Simulation summary

With PBE+D3(BJ), we obtain for BiSbSeTe2 [R3m] (+1.5% biaxial strain in the (0001) plane) (remark: without LO-TO splitting) a highest optical phonon frequency at Γ of 165 cm-1. Experimentally, unstrained BeO (bromellite, P63mc) has a highest zone-centre phonon of 1097 cm⁻¹ (Raman). With DFT (PBEsol), we obtain for wurtzite BeO (+3% uniaxial strain along [11-20], other dimensions held) (remark: without LO-TO splitting) a highest optical phonon frequency at Γ of 850 cm-1. Calculations on SnGeO4 [Cmmm] (+1.5% uniaxial strain along [100]) with DFT (PBE) (remark: without LO-TO splitting) yield a highest optical phonon frequency at Γ of 734 cm-1. Calculations on WCo4Ni3 [P-4m2] with PET-OMat-S (machine-learned potential) (remark: without LO-TO splitting) yield a highest optical phonon frequency at Γ of 250 cm-1. With PET-OMat-S (machine-learned potential), we obtain for Ni4ReEr [F-43m] (remark: without LO-TO splitting) a highest optical phonon frequency at Γ of 347 cm-1. With PET-OMat-S (machine-learned potential), we obtain for TaIrCoAl [P4mm] (remark: without LO-TO splitting) a highest optical phonon frequency at Γ of 344 cm-1. With SevenNet-0 (machine-learned potential), we obtain for ScDyTe2 [R-3m] (remark: without LO-TO splitting) a highest optical phonon frequency at Γ of 203 cm-1. With MACE-MPA-0 (machine-learned potential), we obtain for SnZrBa2O6 [P4/mmm] (remark: without LO-TO splitting) a highest optical phonon frequency at Γ of 662 cm-1.